DFT results

* IrCa2Sr [Pnma]: r²SCAN formation energy from the elements -0.26 eV atom⁻¹
* stannite-type SnMgCu2S4: r²SCAN+rVV10 theoretical density 4.06 g/cm³, formation energy with respect to competing phases 29 meV atom⁻¹, crystal binding energy relative to isolated atoms 3.96 eV atom⁻¹